formula & symmetry & functional & remark & formation energy per atom [eV/atom] \\
\hline
ScAlN2 & P-6m2 & r2SCAN+rVV10 & - & -1.68 \\
TiSnS4 & P3m1 & PBE+D3(BJ) & - & -0.93 \\
SrRuO3 & C2/m & DFT (PBE) & - & -1.79 \\
Ti3Ir3GeSi2 & P-62m & RPBE & doubtful: it includes the strain energy of another functional's geometry & -0.79 \\